First-principles data

ScTi2GeN2 [P63/mmc], (10-12) surface by r2SCAN → surface formation energy 1.78 J m-2